Calculated properties

CuAuI2 (#115) by N12 => ΔH_mix relative to CuI (F-43m) and AuI (F-43m) 7.740 meV/atom